HSE06 predicts that the (110) surface plane of Fe5Co2Pt2Ni [No. 99] (7.6 Å thick film) has a calculated E_gap of 0.00 eV.
r2SCAN predicts that a substitutional Ir impurity at the Pt site (Ir_Pt) (site 3 of 4) in Pt9InSn2 [No. 123] (1 out of 36) has a density of states within about 0.4 eV of the Fermi energy of 0.450 states/eV per atom.
HSE06+D3(BJ) gives VMoNbS6 [No. 8] (remark: doubtful: it includes the strain energy of another functional's geometry) a formation enthalpy of -1.13 eV per atom.
PBEsol predicts that LaIrSb [No. 157] has a density of states within about 0.4 eV of the Fermi energy of 0.540 states/eV per atom.
SevenNet-l3i5 (machine-learned potential) predicts that Co3GaAl3 [No. 166] has a second-order elastic constant C44 of 55.19 GPa, a Voigt-Reuss-Hill Poisson ratio ν_VRH of 0.307, a longitudinal acoustic velocity (polycrystalline average) of 6.308 km/s, a transverse sound velocity vt of the polycrystalline aggregate of 3.329 km/s and a Debye temperature from elastic constants of 469.2 K.
PBEsol gives La4CoBiSb [No. 38] a longitudinal acoustic velocity (polycrystalline average) of 3.277 km/s, a transverse sound velocity vt of the polycrystalline aggregate of 1.739 km/s and a Debye temperature from elastic constants of 188.7 K.
PBEsol gives the (100) surface of LaPtPdGa2 [P4/nmm] (6.5 Å film) a surface formation energy of 1.28 J m-2.
r2SCAN predicts that Al substituting for Zn (site 2 of 4) in HgZn2SeTe2 [P3m1] (1 in 12) has a calculated E_gap (HOMO-LUMO) of 0.000 eV.
HSE12s predicts that MnSiGe [No. 42] has a calculated E_gap of 0.00 eV.
N12 predicts that Zr3CuAl3Si2 [No. 157] has a density of states within about 0.4 eV of the Fermi energy of 0.407 states/eV per atom.
r2SCAN predicts that the neutral Cs vacancy (V_Cs) (10-fold site) in Cs3PdH5 [No. 127] (36-atom supercell, referenced to the pure elements) has a ΔEf of 3.19 eV.
HSE06 predicts that a neutral Li-on-Ag antisite (site 1 of 2) in LiAg3I4 [I-42m] (32-atom cell, from the pure elements) (remark: doubtful: it includes the strain energy of another functional's geometry) has a ΔEf of -1.89 eV.